Computed values

Formula  Space group  Case  Functional  Remark  Result
K$_{2}$Ba$_{3}$Ta$_{2}$W$_{2}$O$_{15}$  P$\bar{3}$m1, trigonal  temperature: 300  Boltzmann equation in r2SCAN  -  BTE-calculated mean phonon thermal conductivity κ$_{ph}$ at room temperature using the r²SCAN functional 3.06 W/m·K; κ$_{lat}$ along the lowest-conductivity axis (T = 300 K, r²SCAN) 2.18 W/m·K; r2SCAN anisotropy ratio (max/min) of the lattice thermal conductivity κ$_{L}$ at room temperature 1.6; mean relative phonon linewidth at room temperature (r2SCAN) 2.0 %; relative coherence contribution to the lattice thermal conductivity at room temperature (BTE, r2SCAN) 17.10 %
D019 Co$_{3}$Pt  -  double counting: fixed, bands: r2scan, kelvin: 600  r2SCAN+DMFT at 600 K with a fixed double counting, paramagnetic, with an assumed rate for phonons  -  ρ$_{DMFT}$(600 K) 40 micro-ohm cm
Hf$_{2}$Co$_{3}$Ni  R$\bar{3}$m, rhombohedral  j: 1.4, double counting: fixed, bands: r2scan, kelvin: 600  r2SCAN+DMFT at 600 K with J = 1.4 eV and a fixed double counting  with mostly assumed scattering  paramagnetic DMFT electronic thermal conductivity at 600 K 22.5 W/m·K
RbAuAl2Te4  P1  -  HSE06  -  computed bandgap energy 2.64 eV